DFT results

| crystal | symmetry | system | theory | remark | result | lab value |
|---|---|---|---|---|---|---|
| NiPd2Fe8Mn | Pmm2 | under uniaxial strain of +2.4% in the [001] direction | PBEsol | doubtful | distance from palladium to the furthest atom in its first coordination sphere 2.641 Å; average lateral strain -0.813 % | - |
| Pb2VTiS8 | P-3m1 | - | r2SCAN | - | DOS near EF (about ±0.4 eV) 0.315 states/eV per atom; spin polarization P close to the Fermi level 65.11 %; maximum site-projected spin moment 1.448 Bohr magnetons | - |
| PtSnHfSe6 | P3m1 | constrained to the HfSnPtS6 lattice | r2SCAN+D3(BJ) | - | DOS near EF (about ±0.2 eV) 0.076 states/eV per atom | - |
| PbO | Amm2 | - | HSE06 | - | calculated Eg 2.42 eV | PbO (phase not stated): band gap 1.9 eV (298 K) |